Computed values

compound, case, functional, remark, result
dissociation of adsorbed CH₃NC into adsorbed CH₂NC and H on Mo(111), -, harmonic transition-state theory on optB88-vdW//rev-vdW-DF2, the same calculation in rev-vdW-DF2 missed its lab check on barriers, "log10 of the forward rate constant in s⁻¹ (200 °C) 5.5; log10 of the forward rate constant in s⁻¹ (300 °C) 6.7; log10 of the forward rate constant in s⁻¹ (400 °C) 7.6; log10 of the backward rate constant in s⁻¹ (300 °C, per site at unit coverages) 5.6"
RhCl(CO)₂* → RhCl(CO)* + CO* on CH₃-precovered Rh(111) (6.0 CH₃/nm²), surface cell area 1.01 nm², harmonic transition-state theory on optB88-vdW//rev-vdW-DF2, "the same calculation in rev-vdW-DF2 missed its lab check on clean surfaces' barriers; the barrier may be too high, as the path starts above the reactants' lowest state; the layer rearranges into a higher form than its reference, and a lower one may exist; the search may have missed a lower arrangement of the layer; may be too fast, as any rise to the separated fragments isn't counted", "log10 of the forward rate constant in s⁻¹ (200 °C) 9.6; log10 of the forward rate constant in s⁻¹ (300 °C) 10.2; log10 of the forward rate constant in s⁻¹ (400 °C) 10.5; log10 of the reaction probability per collision from the gas (300 °C, if the layer doesn't block it) 0.0"
dissociation of adsorbed CH₃N(CH)CH₃ into adsorbed CH₃N(C)CH₃ and H on Cu(111), -, harmonic transition-state theory on RPBE//rev-vdW-DF2, -, "log10 of the forward rate constant in s⁻¹ (200 °C) 6.5; log10 of the forward rate constant in s⁻¹ (300 °C) 7.7; log10 of the forward rate constant in s⁻¹ (400 °C) 8.5; log10 of the backward rate constant in s⁻¹ (300 °C, per site at unit coverages) 6.7"
ScHCl₂(ads) → ScCl₂(ads) + H(ads) on Al₃Sc(111) with mixed Al/Sc termination, -, harmonic transition-state theory on optB88-vdW//rev-vdW-DF2, the same calculation in rev-vdW-DF2 missed its lab check on barriers, "log10 of the forward rate constant in s⁻¹ (200 °C) 11.1; log10 of the forward rate constant in s⁻¹ (300 °C) 11.5; log10 of the forward rate constant in s⁻¹ (400 °C) 11.7; log10 of the backward rate constant in s⁻¹ (300 °C, per site at unit coverages) 10.8"
formation of Al(CH₃CH(CH₂)CH₃)3* and F* from Al(CH₃CH(CH₂)CH₃)3F* on the RuAl(100) slab terminated by Al atoms, -, harmonic transition-state theory on r2SCAN+rVV10//rev-vdW-DF2, "the same calculation in rev-vdW-DF2 missed its lab check on barriers; only an estimate, as no saddle converged", "log10 of the forward rate constant in s⁻¹ (200 °C) -7.1; log10 of the forward rate constant in s⁻¹ (300 °C) -3.4; log10 of the forward rate constant in s⁻¹ (400 °C) -0.8; log10 of the backward rate constant in s⁻¹ (300 °C, per site at unit coverages) 2.4"
formation of Mo(NH)(OH)* and Cl* from Mo(NH)(OH)Cl* on the Mo/N-terminated β-Mo₂N(001) slab, -, harmonic transition-state theory on RPBE//rev-vdW-DF2, -, "log10 of the forward rate constant in s⁻¹ (200 °C) 11.6; log10 of the forward rate constant in s⁻¹ (300 °C) 11.7; log10 of the forward rate constant in s⁻¹ (400 °C) 11.9; log10 of the backward rate constant in s⁻¹ (300 °C, per site at unit coverages) 9.8"
CCHCHCHC(ads) → CCHCHCC(ads) + H(ads) on RhAl(110) with mixed Al/Rh termination, -, harmonic transition-state theory on r2SCAN+rVV10//rev-vdW-DF2, the same calculation in rev-vdW-DF2 missed its lab check on barriers, "log10 of the forward rate constant in s⁻¹ (200 °C) -4.6; log10 of the forward rate constant in s⁻¹ (300 °C) -1.5; log10 of the forward rate constant in s⁻¹ (400 °C) 0.7; log10 of the backward rate constant in s⁻¹ (300 °C, per site at unit coverages) 1.5"
decomposition of surface-bound CH₃C(C)CCH₃ to CH₃C(C)CCH₂* and H* on Ru/Si-terminated CsCl-type RuSi (110), -, harmonic transition-state theory on RPBE//rev-vdW-DF2, -, "log10 of the forward rate constant in s⁻¹ (200 °C) 3.9; log10 of the forward rate constant in s⁻¹ (300 °C) 5.4; log10 of the forward rate constant in s⁻¹ (400 °C) 6.5; log10 of the backward rate constant in s⁻¹ (300 °C, per site at unit coverages) 9.1"
AlCl₂F(ads) → AlCl₂(ads) + F(ads) on CoAl(110) with mixed Al/Co termination, -, harmonic transition-state theory on RPBE//rev-vdW-DF2, no saddle was found on the path, "log10 of the forward rate constant in s⁻¹ (200 °C) 7.3; log10 of the forward rate constant in s⁻¹ (300 °C) 8.5; log10 of the forward rate constant in s⁻¹ (400 °C) 9.4; log10 of the backward rate constant in s⁻¹ (300 °C, per site at unit coverages) 13.0; log10 of the reaction probability per collision from the gas (300 °C) -0.1"
the reaction Ti(N(CH3)2)N* + H* → TiN* + HN(CH3)2* on N/Ti-terminated TiN(100), -, harmonic transition-state theory on RPBE//rev-vdW-DF2, "the saddle is only one stage's, and another may be higher; DFT didn't follow the whole path", "log10 of the forward rate constant in s⁻¹ (200 °C, per site at unit coverages) 1.0; log10 of the forward rate constant in s⁻¹ (300 °C, per site at unit coverages) 3.2; log10 of the forward rate constant in s⁻¹ (400 °C, per site at unit coverages) 4.6; log10 of the backward rate constant in s⁻¹ (300 °C, per site at unit coverages) 8.7"
dissociation of adsorbed SiHOCH₃ into adsorbed CH₃O and SiH on the Si-terminated TaSi₂(10-12) surface, -, harmonic transition-state theory on RPBE//rev-vdW-DF2, the surface itself rearranges, log10 of the forward rate constant in s⁻¹ (200 °C) 9.9; log10 of the forward rate constant in s⁻¹ (300 °C) 10.3; log10 of the forward rate constant in s⁻¹ (400 °C) 10.7
SiHI₂* ⟶ SiI₂* + H* at the Ni-terminated (100) facet of δ-phase Ni₂Si (lattice constants b < a < c), -, harmonic transition-state theory on r2SCAN+rVV10//rev-vdW-DF2, the same calculation in rev-vdW-DF2 missed its lab check on barriers, log10 of the forward rate constant in s⁻¹ (200 °C) 7.9; log10 of the forward rate constant in s⁻¹ (300 °C) 8.9; log10 of the forward rate constant in s⁻¹ (400 °C) 9.6